Simulation summary

According to rev-vdW-DF2, the Ni(CH2CHCH2)2/NiSi(111) adsorption system (Ni/Si-terminated, precovered with 2.6 Si atoms nm⁻²) (1.16 nm² cell) has a shortest bond from adsorbate Ni to surface Si of 2.21 Å, a shortest bond from adsorbate C to surface Si of 1.97 Å, a longest Ni-C bond length within the adsorbate of 2.20 Å and a longest C-C bond length within the adsorbate of 1.50 Å.
According to rev-vdW-DF2, Ni(CH2CHCH2)2 on the Si-terminated (111) surface of NiSi2 precovered with 7.8 H/nm² (1.15 nm² cell) (remark: the layer rearranges into a higher form than its reference, and a lower one may exist) has a shortest bond from adsorbate Ni to surface Si of 2.29 Å, a shortest bond from adsorbate Ni to surface Ni of 2.61 Å, a shortest bond from adsorbate C to surface Si of 1.93 Å, a longest Ni-C bond length within the adsorbate of 2.21 Å and a longest C-C bond length within the adsorbate of 1.50 Å.